First-principles data

crystal, symmetry, case, lab value, functional, remark, result
Ga2Te3, No. 9, Ni_Ga center, -, "the study of a defect (r²SCAN+rVV10, against HSE06's band edges)", -, "mid-gap defect formation energy in the most favourable chemical-potential limit 0.63 eV; E_form (lowest-energy defect site, midgap EF, growth conditions favouring the defect) 0.62 eV"
BiHg2Cs, No. 62, (2 1 0) slab, -, DFT-r2SCAN, -, surface energy per unit area 0.15 J/m2
Y2PbTe4, No. 10, -, -, r²SCAN+rVV10, -, calculated energy gap 1.39 eV
Magnéli phase V5O9, -, -, -, r²SCAN+U+rVV10, -, calculated density 4.71 g/cm^3; E_compound − E_competing phases 2 meV/atom; total density of states (TDOS) at EF 0.14 per eV per atom
Ag3Mn2, No. 83, -, -, DFT-r2SCAN, -, net magnetization 0.00 μB per atom
Cu9SrSi2, No. 141, (2 1 0) slab, -, DFT-r2SCAN, "on (210), next to Cu", activation barrier Ea for H2(ads) dissociation calculated with the r2SCAN functional 0.18 eV; r2SCAN E_act for surface dissociation of H2 (gas-phase initial state) 0.079 eV; r2SCAN transition-state energy for H2 dissociation 0.08 eV
Y2W3Si4, Pnma, -, -, DFT-r2SCAN, -, net magnetization 0.00 μB per atom
SiO2, No. 8, (2 0 -1) slab, "SiO2 (amorphous): ionisation energy = 9.4 eV, electron affinity = 0.9 eV (298 K)", band alignment in G0W0 (on r²SCAN's bands), from the mean of two faces 0.6 eV apart, G₀W₀ ionization energy (IE) of the lowest-energy facet 11.59 eV; depth of the G0W0 conduction band minimum below the vacuum level at the most stable surface 1.76 eV